DFT results

We ran PBEsol on Ag$_{2}$NbO$_{6}$Ta in R3 (+1% (0001) biaxial strain) and found that its orientationally averaged effective hole mass (harmonic average) is 1.849 m_0, its strain energy E$_{s}$ is 1.564 meV per atom and its mean biaxial stress (tension positive) is 2.296 GPa.

We ran PBE on GeHf$_{4}$O$_{16}$Si$_{2}$Sn in P$\bar{4}$m2 (+1.5% (001) biaxial strain) (remark: doubtful) and found that its orientationally averaged effective hole mass (harmonic average) is 2.961 m_0.

We ran PBEsol on Ba$_{2}$CaO$_{6}$W in Fm$\bar{3}$m (+0.8% (001) biaxial strain) (remark: doubtful) and found that its orientationally averaged effective hole mass (harmonic average) is 1.678 m_0.

We ran revTPSS on Al$_{2}$Ga$_{3}$InN$_{6}$ in Cm (remark: doubtful) and found that its orientationally averaged effective hole mass (harmonic average) is 0.554 m_0.

When PdPtS$_{2}$Se$_{2}$ in P2$_{1}$/c (-0.8% (001) biaxial strain) is calculated with LDA, the orientationally averaged effective hole mass (harmonic average) is 0.607 m_0.

When wurtzite ZnO in P63mc (+1% uniaxial strain along [1-100]) is calculated with PW91, the orientationally averaged effective hole mass (harmonic average) is 0.481 m_0, the strain energy E$_{s}$ is 0.346 meV per atom and the longitudinal stress in uniaxial tension (+) or compression (−) is 0.858 GPa. Measurements on unstrained ZnO (wurtzite, P63mc) find a hole mass of 0.59 m_e.

We ran vdW-DF-cx on Mg$_{2}$SeTe$_{4}$Zn$_{3}$ in R3m and found that its orientationally averaged effective hole mass (harmonic average) is 0.304 m_0.

When ordered Na$_{0.5}$Li$_{0.5}$S in P6$_{3}$/mmc (under uniaxial strain of -1.6% in the [1$\bar{1}$00] direction) is calculated with RPBE (remark: doubtful: the differences between the cells may be largely numerical noise or rounding), the orientationally averaged effective hole mass (harmonic average) is 0.781 m_0.

We ran PBEsol on BiCsF$_{4}$ in R$\bar{3}$m and found that its orientationally averaged effective hole mass (harmonic average) is 1.839 m_0.

We ran PBE on CaGaGeH in P3m1 and found that its orientationally averaged effective hole mass (harmonic average) is 0.139 m_0.

We ran WC on ClF$_{3}$ in Cmc2$_{1}$ and found that its orientationally averaged effective hole mass (harmonic average) is 4.003 m_0.

When BeZnSeTe in P3m1 (+3% biaxial strain in the (0001) plane, other dimensions held) is calculated with PBEsol, the orientationally averaged effective hole mass (harmonic average) is 0.289 m_0, the strain energy E$_{s}$ is 15.32 meV per atom and the mean biaxial stress (tension positive) is 3.666 GPa.

We ran LDA on rhombohedral AlBiO$_{3}$ ((0001) biaxial strain, ε$_{∥}$ = -2.25%, ε$_{⊥}$ = 0) and found that its orientationally averaged effective hole mass (harmonic average) is 1.844 m_0.

When pyrochlore La$_{2}$O$_{7}$Ti$_{2}$ is calculated with PBEsol, the orientationally averaged effective hole mass (harmonic average) is 0.648 m_0.

When ordered MoSe$_{0.5}$Te$_{1.5}$ in P$\bar{6}$m2 (-2% (0001) biaxial strain) is calculated with LDA (remark: doubtful: the gap is so narrow that the bands may be inverted), the orientationally averaged effective hole mass (harmonic average) is 0.962 m_0.

We ran r²SCAN on Ge$_{2}$N$_{8}$SiSn$_{3}$ in Pm (+1.5% (100) biaxial strain) (remark: doubtful) and found that its orientationally averaged effective hole mass (harmonic average) is 2.165 m_0.

When CdO$_{8}$W$_{2}$Zn in P2 (+3% strain along the [010] axis, no transverse cell relaxation) is calculated with PBEsol, the orientationally averaged effective hole mass (harmonic average) is 1.064 m_0, the strain energy E$_{s}$ is 4.268 meV per atom and the longitudinal stress in uniaxial tension (+) or compression (−) is 3.974 GPa.

We ran PBE on Ba3SrO4 in Pm-3m (+3% uniaxial strain along [001]) and found that its orientationally averaged effective hole mass (harmonic average) is 0.963 m_0 and its longitudinal stress in uniaxial tension (+) or compression (−) is 2.471 GPa.

We ran vdW-DF-cx on Li$_{2}$O$_{6}$WZr in R3 ((0001) biaxial strain, ε$_{∥}$ = -1.5%, ε$_{⊥}$ = 0) and found that its orientationally averaged effective hole mass (harmonic average) is 2.101 m_0.

We ran mBJ on Sc2Al3B3N8 in Pm and found that its orientationally averaged effective hole mass (harmonic average) is 1.450 m_0.

We ran PBE on Br$_{2}$ClCuK$_{2}$ in P3m1 and found that its orientationally averaged effective hole mass (harmonic average) is 2.231 m_0.

When SrHF in F-43m is calculated with TPSS, the orientationally averaged effective hole mass (harmonic average) is 5.683 m_0.

We ran LDA on Mg4SnGeSi2O12 in P1 (+1% biaxial strain in the (100) plane) (remark: doubtful) and found that its orientationally averaged effective hole mass (harmonic average) is 4.118 m_0.

We ran PBE+D3(BJ) on beta-tridymite SiO2 in P63/mmc (-3% biaxial strain in the (11-20) plane) (remark: doubtful) and found that its orientationally averaged effective hole mass (harmonic average) is 1.424 m_0.